Crystal; Symmetry; System; observed; Method; Result
cubic BaTiO3; Pm-3m; +1% biaxial strain in the (001) plane; unstrained BaTiO3 (cubic, Pm-3m): density 6.02 g/cm³; DFT-PBE; "density 5.854 g/cm^3; avg. NN distance r_NN 2.184 Å; minimum distance from O to its nearest neighbors 1.999 Å; longest O bond length in the first coordination shell 2.034 Å; strain along the (001) plane normal -0.705 %"
CaCdBr4; C2/m; -; -; PBE+D3(BJ); "density 4.288 g/cm^3; avg. NN distance r_NN 2.821 Å; length of lattice vector a 12.81 Å; unit cell dimension b 4.104 Å; length of lattice vector c 7.079 Å; conventional-cell β 100.7 deg"
Hf3Si3N8; C2; -; -; DFT-PBEsol; "density 7.517 g/cm^3; avg. NN distance r_NN 1.799 Å; length of lattice vector a 9.247 Å; unit cell dimension b 7.339 Å; length of lattice vector c 6.582 Å; conventional-cell β 133.6 deg"
AlB7P8; P-6m2; -; -; PBE+D3(BJ); "density 2.169 g/cm^3; avg. NN distance r_NN 1.916 Å; length of lattice vector a 3.319 Å; length of lattice vector c 28.12 Å; ⟨d⟩ from the P site to its 3 NNs 1.916 Å"
Si2GeP4; P2_1/m; -; -; DFT-PBE; "density 2.660 g/cm^3; avg. NN distance r_NN 2.272 Å; length of lattice vector a 9.774 Å; unit cell dimension b 3.734 Å; length of lattice vector c 9.926 Å; conventional-cell β 119.5 deg"
Co8CN; Fm-3m; -; -; DFT-PBE; "density 7.981 g/cm^3; avg. NN distance r_NN 2.018 Å; length of lattice vector a 7.453 Å; mean radius of the first coordination shell around the cobalt site 2.378 Å"
Sn2CO6; C2; -; -; DFT-PBEsol; "density 5.337 g/cm^3; avg. NN distance r_NN 1.634 Å; length of lattice vector c 6.048 Å; conventional-cell β 95.54 deg; ⟨d⟩ from the Sn site to its 4 NNs 1.983 Å"
MnIrAl2; P4/mmm; -; -; DFT-PBEsol; "density 9.715 g/cm^3; avg. NN distance r_NN 2.557 Å; length of lattice vector a 4.196 Å; length of lattice vector c 2.924 Å; ⟨d⟩ from the Ir site to its 8 NNs 2.557 Å"
Zr4Fe6AlSb; P-3m1; alternating spin-up and spin-down (0001) planes; -; DFT-PBEsol; "density 7.860 g/cm^3; avg. NN distance r_NN 2.581 Å"
LuTiNbAl; Pmm2; -; -; DFT-PBE; "density 7.214 g/cm^3; avg. NN distance r_NN 2.910 Å; length of lattice vector a 2.966 Å; unit cell dimension b 4.900 Å; length of lattice vector c 5.429 Å; ⟨d⟩ from the Ti site to its 12 NNs 3.036 Å"
diamond-cubic germanium; Fd-3m; -; density 5.323 g/cm³ (at STP), a = 5.65 Å (single crystal, 300 K); DFT-PBEsol; "density 5.289 g/cm^3; avg. NN distance r_NN 2.456 Å; length of lattice vector a 5.671 Å; ⟨d⟩ from the Ge site to its 4 NNs 2.456 Å"
Sb; Im-3m; -; Sb (alpha (grey), rhombohedral, R-3m): density 6.68 g/cm³ (298 K); PBE+D3(BJ); "density 7.847 g/cm^3; avg. NN distance r_NN 3.223 Å; length of lattice vector a 3.721 Å; shortest Sb–X distance (X any atom) 3.223 Å"
ordered NbAs0.25P0.75; P1; -; -; DFT-PBE; "density 6.834 g/cm^3; avg. NN distance r_NN 2.544 Å; length of lattice vector a 6.224 Å; unit cell dimension b 6.752 Å; length of lattice vector c 6.755 Å"
SrAl2Ag; P4/mmm; -; -; DFT-PBEsol; "density 4.863 g/cm^3; avg. NN distance r_NN 2.912 Å; length of lattice vector a 3.314 Å; length of lattice vector c 7.754 Å; ⟨d⟩ from the Al site to its 13 NNs 3.133 Å"
WHfS3Te; P-6m2; -; -; PBE+D3(BJ); "density 7.977 g/cm^3; avg. NN distance r_NN 2.575 Å; length of lattice vector a 3.306 Å; length of lattice vector c 25.78 Å; ⟨d⟩ from the Hf site to its 6 NNs 2.707 Å"
FePtMn2; F-43m; -; -; DFT-PBEsol; "density 11.87 g/cm^3; avg. NN distance r_NN 2.540 Å; length of lattice vector a 5.867 Å; ⟨d⟩ from the Mn site to its 8 NNs 2.540 Å"